Computed values

According to r²SCAN, the V_La⁰ defect in anti-ThCr2Si2-type La₂BiO₂ (25-atom cell) has an average displacement of first-nearest-neighbor atoms away from the defect site of 0.179 Å and a displacement d_max of the most displaced host atom of 0.456 Å.

According to PBEsol, the (001) surface of Ti2MoSi6 [C222] (6.5 Å film) has a workfunction of 3.71 eV.

At the r²SCAN level, the (101) surface of PtS [P42/mmc] (15.1 Å film) shows an average nearest-neighbor distance ⟨dNN⟩ of 2.290 Å, a film thickness t from the outermost nuclear positions of 13.49 Å and a minimum nearest-neighbour distance of 2.226 Å.

According to PBEsol, the V_Si⁰ defect (site 2 of 2) in alpha-silicon nitride [P31c] (28-atom cell) has an average displacement of first-nearest-neighbor atoms away from the defect site of 0.119 Å and a displacement d_max of the most displaced host atom of 0.277 Å.

At the PBEsol level, a (001)-oriented MgAl surface [Fd3̄m] (4.2 Å film) (remark: doubtful) shows a DOS within ~0.2 eV of EF of 0.706 states/eV per atom.

At the MACE-MPA-0+D3(BJ) (machine-learned potential) level, the V_Te⁰ defect in SbInSe₂Te [R3m] (35-atom cell, from the pure elements) shows a formation energy E_f of 0.80 eV.

At the LDA level, zinc chloride (ZnCl₂) [R3̄m] shows a computed energy band gap of 3.83 eV.

According to optB88-vdW, a Zn-for-B substitution in tetragonal InBP2 [P-4m2, #115] (1 in 8) has a computed maximum gap around the Fermi energy of 0.359 eV and a computed energy separation between the highest filled and lowest empty states of 0.000 eV.

At the LAK level, Mg substituting for Cd in CdO [F-43m] (1 in 16) shows a computed maximum gap around the Fermi energy of 0.387 eV and a computed energy separation between the highest filled and lowest empty states of 0.387 eV. Experiment gives undoped CdO (rock-salt, Fm-3m) a band gap of 0.8 eV (298 K, indirect).

At the r²SCAN level, HfZrTi₂Ge₄Si₄ [C2] shows an atomic volume of 16.0 Å³ per atom.

According to HSE06@PBE, a 2D sheet of Janus SnSSe [P3m1] (2 layers) (remark: doubtful) has an E_vac − E_VBM of 6.30 eV.

At the EAM (force field) level, CoAgAl [P3m1] shows a lowest optical phonon frequency at Γ (imaginary shown as negative) of 89.32 cm⁻¹.